Calculated properties

| compound | space group | case | method | remark | result | expt. |
|---|---|---|---|---|---|---|
| ZrV3C4 | R-3m | (11-20) surface, 6.0 Å film | PBEsol | - | average DOS within approximately ±0.2 eV of the Fermi level 0.504 states/eV per atom | - |
| Ba2Ag4Zn3Ga | P-4m2 | neutral Ag vacancy (site 2 of 3), 30-atom cell, from the pure elements | r²SCAN | - | formation enthalpy 0.58 eV | - |
| W3Mo8 | C2/m | Re substituting for Mo (site 4 of 4), 1 in 24 | r²SCAN | - | lattice constant a 9.974 Å; b lattice parameter 3.156 Å; lattice parameter c 11.37 Å; avg. dopant–NN distance (8 neighbors) 2.729 Å; relative change in mean atomic volume -0.155 % | - |
| Rh3In4 | R-3m | - | HSE12s | - | calculated energy band gap 0.00 eV | - |
| tetragonal Ni3RuTi4 | P4/mmm | substitutional Co impurity at the Ni site (site 2 of 3), 1 in every 12 substituted | GAM | - | substitutional energy 0.03 eV | - |
| cubic Ni6BSn2 | Fm-3m | - | r²SCAN | - | lattice constant a 7.550 Å | - |
| hexagonal AlV3C2 | P6_3/mmc | substitutional N impurity at the C site, 1 in every 16 substituted | LDA | doubtful: it includes the strain energy of another functional's geometry | substitutional energy -1.73 eV | - |
| rhombohedral BiNa2Cs | R-3m | neutral Ar interstitial defect, 32-site supercell, all Δμ = 0 relative to the elemental phases | r²SCAN | - | formation enthalpy 0.52 eV | - |
| tetragonal Sn3Pd12Ti | P4/mmm | neutral Pd antisite on the Sn site (site 2 of 2), 32-atom supercell | r²SCAN+D3(BJ)-ATM | - | average DOS within approximately ±0.4 eV of the Fermi level 0.538 states/eV per atom | - |
| trigonal Al5Ni | P-3m1 | - | HSE06 | - | calculated energy band gap 0.00 eV | - |
| triclinic Al2Pd5 | P-1 | neutral vacancy on the Pd sublattice (13-fold site), 28-atom supercell | r²SCAN | - | average displacement of first-nearest-neighbor atoms away from the defect site -0.037 Å; largest displacement magnitude among host-lattice atoms 0.171 Å | - |
| tetragonal LuLiF4 | I4_1/a | - | WC | doubtful: it includes the strain energy of another functional's geometry | formation energy -3.84 eV per atom | - |
| tetragonal Ni2CaSiAs(1 0 0) surface | I4mm | slab thickness = 4.0 Å | HSE06 | - | calculated energy band gap 0.00 eV | - |
| tetragonal HfSrO3 | - | - | r²SCAN | - | calculated widest DOS gap near the Fermi level EF 4.654 eV; calculated energy separation between the highest filled and lowest empty states 4.654 eV | HfSrO3 (cubic perovskite, Pm-3m): band gap = 6.1 eV |
| monoclinic Al8Cu2Ag3Ni | Pm | - | HSE06 | - | mean atomic volume 15.2 Å3/atom | - |
| MgZrAl | P-62m | - | PBEsol | - | calculated energy band gap 0.00 eV | - |
| Ti6Ge2Si | P31m | neutral Si vacancy, 54-atom cell, from the pure elements | MS-B86bl | doubtful: it includes the strain energy of another functional's geometry | formation enthalpy 2.71 eV | - |
| orthorhombic HgCd6Se3Te4 | Imm2 | substitutional S impurity at the Te site (site 1 of 4), 1 in every 8 substituted | MACE-MPA-0 (machine-learned potential) | - | substitutional energy -0.25 eV | - |
| Cu4I3Cl | P-42m | under -1% of biaxial strain in the (001) plane (on the ordered crystal's own axes) | PBEsol | - | lattice constant a 5.733 Å | - |
| rhombohedral Al4NiRh2(0001) surface | R-3m | slab thickness = 6.7 Å | r²SCAN | - | surface energy per unit area 1.67 J/m2 | - |
| alpha′-InAg3 | Pm-3m | substitutional Sr impurity at the Ag site, 1 in every 24 substituted | r²SCAN+SOC | doubtful | substitutional energy 0.16 eV | - |
| ScPS4 | - | freestanding sheet | PBEsol | - | ionisation energy 6.46 eV | - |
| YbSb2O4Cl | P4/mmm | - | HSE06 | 4f levels left out | calculated energy band gap 0.00 eV | - |
| tetragonal Mo2Ti(1 1 0) surface | I4/mmm | slab thickness = 4.4 Å | PBEsol | - | WF 4.55 eV | - |
| bixbyite Y2O3 | - | substitutional Lu impurity at the Y site (site 2 of 2), 1 in every 16 substituted | PBEsol | - | lattice constant a 10.53 Å; avg. dopant–NN distance (6 neighbors) 2.237 Å; relative change in mean atomic volume -0.409 % | - |
| monoclinic PtPd3Co4 | Cm | - | EAM (force field) | - | polycrystalline shear modulus in the Voigt-Reuss-Hill approximation 49.67 GPa; Young's modulus (Voigt–Reuss–Hill average) 137.6 GPa; largest normal-mode wavenumber at the simulation cell's Brillouin-zone center 302.2 cm-1; νH 0.385; vL (polycrystal) 4.698 km/s; transverse elastic wave velocity in the polycrystal 2.030 km/s | - |
| trigonal Al5ScN6(10-10) surface | P31m | slab thickness = 4.8 Å | HSE06 | - | calculated energy band gap 3.40 eV | - |
| monoclinic Ag2GeS3(0 1 0) surface | Cc | slab thickness = 12.1 Å | HSEsol | doubtful: it includes the strain energy of another functional's geometry | surface energy per unit area 0.40 J/m2 | - |
| rhombohedral Sn4Cu2Pd(10-11) surface | R-3m | slab thickness = 11.0 Å | r²SCAN | - | surface energy per unit area 0.70 J/m2 | - |
| cubic Ti4P3 | I-43d | neutral vacancy on the Ti sublattice, 28-atom supercell | HSE06 | - | average DOS within approximately ±0.4 eV of the Fermi level 0.438 states/eV per atom | - |
| La8Ru3Pt2 | P-1 | neutral La-on-Ru antisite (7-fold site), 26-atom cell | vdW-DF2 | - | average DOS within approximately ±0.4 eV of the Fermi level 0.961 states/eV per atom | - |
| monoclinic Bi2Ba4S(0 0 1) surface | C2/m | slab thickness = 8.4 Å | r²SCAN | - | surface energy per unit area 0.40 J/m2 | - |